According to DFT (r2SCAN), Hf28.1Ta3.3Al1.7O66.9 glass (remark: a learned potential made the glass) has an ε(0) of 17.7. At the DFT (r2SCAN) level, Hf31.5Mg6O49.4N13.1 glass (remark: a learned potential made the glass) shows an ε(0) of 18.7. At the DFT (r2SCAN) level, Hf27.3La4.5Y2.8O65.5 glass (remark: a learned potential made the glass) shows an ε(0) of 20.4. At the DFT (r2SCAN) level, Si31Mg10.3O31.7N27 glass (remark: a learned potential made the glass) shows an ε(0) of 7.89. At the DFT (r2SCAN) level, Si23.6Mg7.1Ge5O64.3 glass (remark: a learned potential made the glass) shows an ε(0) of 4.86. According to DFT (r2SCAN), Ti15.5W6.7Si4.6Nb3.7O69.5 glass (remark: a learned potential made the glass) has an ε(0) of 18.7. According to DFT (r2SCAN), amorphous Zr54Hf38Ba8 oxynitride with 25% N (remark: a learned potential made the glass) has an ε(0) of 24.2. According to DFT (r2SCAN), Zn23.7Ga11.2Sn8.2O56.9 glass (remark: a learned potential made the glass) has an ε(0) of 13.2. At the DFT (r2SCAN) level, SiC0.053 glass (ρ = 2.349 g/cm³) (remark: a learned potential made the glass) shows an ε(0) of 15.9. According to DFT (r2SCAN), Si29.7La8.8B3.3O19.2N39 glass (remark: a learned potential made the glass) has an ε(0) of 11.1. According to DFT (r2SCAN), SiTeSeS glass (atomic ratio Si:Te:Se:S = 27:37:26:10) (remark: a learned potential made the glass) has an ε(0) of 8.17. At the DFT (r2SCAN) level, Hf22.7Sc12.8O64.5 glass (remark: a learned potential made the glass) shows an ε(0) of 20.1. At the DFT (r2SCAN) level, GeTeS glass (atomic ratio Ge:Te:S = 39:50:11) (remark: a learned potential made the glass) shows an ε(0) of 21.6. At the DFT (r2SCAN) level, Si15.4Y12.3Al10.8O53.5N8 glass (remark: a learned potential made the glass) shows an ε(0) of 10.6. At the DFT (r2SCAN) level, Hf18.7Ti7.7Si7O66.7 glass (remark: a learned potential made the glass) shows an ε(0) of 15.9. According to DFT (r2SCAN), amorphous La40Y39Ta21 oxide (remark: a learned potential made the glass) has an ε(0) of 22.3. At the DFT (r2SCAN) level, Ti23Zr10.3O66.7 glass (remark: a learned potential made the glass) shows an ε(0) of 28.8. At the DFT (r2SCAN) level, Al22.2Y13.2Sr5.8O58.8 glass (remark: a learned potential made the glass) shows an ε(0) of 11.4. According to DFT (r2SCAN), amorphous La42Ta31Hf27 oxide (remark: a learned potential made the glass) has an ε(0) of 20.6. At the DFT (r2SCAN) level, a-In$_2$O$_3$-SnO$_2$-Al$_2$O$_3$ (molar ratio 53.7:37.4:8.9) (remark: a learned potential made the glass) shows an ε(0) of 14.8. At the DFT (r2SCAN) level, amorphous Hf44Sc31Al25 oxynitride with 28% N (remark: a learned potential made the glass) shows an ε(0) of 19.6. At the DFT (r2SCAN) level, amorphous Ta42La39Ti19 oxide (remark: a learned potential made the glass) shows an ε(0) of 23.0. At the DFT (r2SCAN) level, Al22.6Si12.6Ti1.9O62.9 glass (remark: a learned potential made the glass) shows an ε(0) of 7.33. At the DFT (r2SCAN) level, Y10.9Si8.4Zr8.4Hf7.4O64.9 glass (remark: a learned potential made the glass) shows an ε(0) of 15.6.